r²SCAN gives PtCuAgIn (space group F$\bar{4}$3m) a mean Bader basin volume (Pt) of 20.9 Å³, a mean Bader basin volume (Cu) of 12.3 Å³, a mean Bader basin volume (Ag) of 16.4 Å³ and a mean Bader basin volume (In) of 14.9 Å³.
r²SCAN predicts that larsenite (PbZnSiO$_{4}$) has a mean Bader basin volume (Pb) of 23.6 Å³, a mean Bader basin volume (Zn) of 10.7 Å³, a mean Bader basin volume (Si) of 2.8 Å³ and a mean Bader basin volume (O) of 15.5 Å³.
r²SCAN gives Y$_{4}$N$_{2}$SeS$_{2}$ (space group C2/m) a mean Bader basin volume (Y) of 14.8 Å³, a mean Bader basin volume (N) of 19.7 Å³, a mean Bader basin volume (Se) of 30.1 Å³ and a mean Bader basin volume (S) of 34.0 Å³.
r²SCAN gives MgMn$_{2}$Pd$_{5}$ (space group I4/mmm) a mean Bader basin volume (Mg) of 5.5 Å³, a mean Bader basin volume (Mn) of 11.0 Å³ and a mean Bader basin volume (Pd) of 18.5 Å³.